crystal  space group  method  R at λ = 450 nm [%]  R at λ = 550 nm [%]  R at λ = 633 nm [%]  R at λ = 650 nm [%]
GaYSi  I4$_1$md  DFT (r2SCAN)  45  54  56  56
GaNi$_2$La$_2$  Cmmm  DFT (r2SCAN)  54  59  58  57
AlSc$_2$Ge$_2$  Immm  DFT (r2SCAN)  48  52  54  54
SrNi2P2  P4/nmm  DFT (r2SCAN)  30  40  53  54
Sc3PdAl3Ge2  P-62m  DFT (r2SCAN)  49  51  51  51
LaY3B24  P4/mmm  DFT (r2SCAN)  27  16  5  10
SrNi4In6  I-42m  DFT (r2SCAN)  58  57  57  57
Ga$_3$Cu$_2$Y$_2$  Cmcm  DFT (r2SCAN)  46  47  48  49
AlGa$_2$Ni$_5$  I4/mmm  DFT (r2SCAN)  43  57  62  62
Ba2Pd3In  R-3m  DFT (r2SCAN)  44  47  45  45
Ga$_2$Ir$_2$Ba  I4/mmm  DFT (r2SCAN)  47  52  48  48
Zr$_2$MgSe$_4$  P2/m  DFT (r2SCAN)  23  34  24  21
MgZrSb  P4/nmm  DFT (r2SCAN)  51  46  44  44
Rh$_6$ScSi$_4$  P$\bar{6}$m2  DFT (r2SCAN)  50  50  53  54
CuYbK$_2$Cl$_6$  Fm$\bar{3}$m  r²SCAN+rVV10  8  8  7  7
Al$_2$ZnIr$_3$  P4/mmm  DFT (r2SCAN)  42  44  44  44